crystal & symmetry & system & method & remark & E$_{form}$ [eV] \\
\hline
triclinic BaSr$_2$CrF$_8$ & P$\bar{1}$ & neutral barium antisite on the strontium site, 36-atom cell, from the pure elements & r2SCAN meta-GGA & - & 0.22 \\
monoclinic CsAsH & C2/m & neutral hydrogen vacancy, 54-atom cell, from the pure elements & MACE-MPA-0 (machine-learned potential) & doubtful: it relaxed to a cell whose proportions differ from the given one's by over 8% & 0.30 \\
rhombohedral SrRhF$_6$ & R$\bar{3}$m & neutral fluorine vacancy, 24-atom cell, from the pure elements & SevenNet-l3i5 (machine-learned potential) & - & 2.48 \\
monoclinic ordered In$_{0.5}$Ga$_{0.125}$Al$_{0.375}$P & Pm & neutral aluminum vacancy (site 1 of 3), 32-atom cell, from the pure elements & MACE-MPA-0 (machine-learned potential) & - & 3.38 \\
monoclinic Cd$_5$ZnS$_5$Te & Cm & neutral sulfur vacancy (site 3 of 5), 36-atom cell, from the pure elements & HSE06 hybrid DFT & doubtful: it includes the strain energy of another functional's geometry & 3.21 \\
tetragonal Rh$_2$CoAl$_3$ & P4/mmm & neutral rhodium antisite on the cobalt site, 24-atom cell, from the pure elements & DFT-LDA & - & -0.81 \\
orthorhombic MgY$_3$Ir$_2$RhZn$_2$ & Amm2 & neutral rhodium antisite on the yttrium site (site 1 of 2), 36-atom cell, from the pure elements & DFT (PBEsol) & - & 2.64 \\
monoclinic GeSiCSn & Pm & neutral tin vacancy (site 2 of 2), 32-atom cell, from the pure elements & r2SCAN meta-GGA & - & 0.51 \\